Within r²SCAN+rVV10, orthorhombic Na₃SnBi₂ (Fmm2, no. 42) is found to have a minimum plasma energy over polarizations of 2.31 eV, a middle principal plasma frequency normalised by the highest of 0.93, a solar absorptivity of a planar surface of 33 %, a light transmittance τ_v of a layer of thickness 10 nm under daylight illumination of 49 %, a quasi-static Q_LSPR (−ε_1/ε_2) at 1064 nm of 0.26 and a R(1064 nm) of 76 %.